We ran DFT-r2SCAN on Ni2Ga2Si (P-3m1) and found that its free-carrier plasma frequency is 5.51 eV, its RMS Fermi velocity is 7.93 ×10⁵ m/s, its ρλ is 13.4 ×10⁻¹⁶ Ω m², its lowest plasma frequency ω_p is 4.40 eV, its largest intraband plasma frequency is 5.98 eV and its ρλ along the most favorable axis is 11.6 ×10⁻¹⁶ Ω m². When Y3HfRu4 (P4/mmm) is calculated with DFT-r2SCAN, the free-carrier plasma frequency is 5.81 eV, the RMS Fermi velocity is 6.91 ×10⁵ m/s, the ρλ is 10.4 ×10⁻¹⁶ Ω m², the lowest plasma frequency ω_p is 5.08 eV, the largest intraband plasma frequency is 6.15 eV and the ρλ along the most favorable axis is 9.40 ×10⁻¹⁶ Ω m². When YRhIn5 (P4/mmm) is calculated with DFT-r2SCAN, the free-carrier plasma frequency is 4.87 eV, the RMS Fermi velocity is 8.32 ×10⁵ m/s, the ρλ is 18.3 ×10⁻¹⁶ Ω m², the lowest plasma frequency ω_p is 4.04 eV, the largest intraband plasma frequency is 5.24 eV and the ρλ along the most favorable axis is 16.1 ×10⁻¹⁶ Ω m². We ran DFT-r2SCAN on Zr4Zn3 (P6/mmm) and found that its free-carrier plasma frequency is 3.58 eV, its RMS Fermi velocity is 3.22 ×10⁵ m/s, its ρλ is 13.2 ×10⁻¹⁶ Ω m², its lowest plasma frequency ω_p is 3.09 eV, its largest intraband plasma frequency is 3.80 eV and its ρλ along the most favorable axis is 12.1 ×10⁻¹⁶ Ω m².